Simulation summary

r2SCAN meta-GGA predicts that HfLiAu3Hg (space group Cm) (remark: doubtful: the cell and its end members may not have kept one structure) has a mixing energy relative to HfAu4Hg and HfLi4Hg in the C2/m structure of -149.3 meV/atom. vdW-DF-cx predicts that HfLi2Au2Hg (space group Cm) (remark: doubtful: it includes the strain energy of another functional's geometry) has a mixing energy relative to HfAu4Hg and HfLi4Hg in the C2/m structure of -220.1 meV/atom.